{"compound": "B2 PdAl", "space_group": "Pm-3m", "system": "+2.4% biaxial strain in the (001) plane, other dimensions held", "method": "HSE06 hybrid DFT", "computed E_gap [eV]": 0.00}
{"compound": "Au2Ga2P2SbAs", "space_group": "P2", "method": "DFT (PBEsol)", "remark": "without LO-TO splitting", "maximum zone-center phonon frequency (no LO-TO splitting) [cm⁻¹]": 373}
{"compound": "Ca2CN2I2", "space_group": "C2/m", "method": "vdW-DF-C09", "remark": "without LO-TO splitting", "maximum zone-center phonon frequency (no LO-TO splitting) [cm⁻¹]": 2010}
{"compound": "LiCrSe2", "space_group": "R3m", "method": "r2SCAN meta-GGA", "computed E_gap [eV]": 0.99}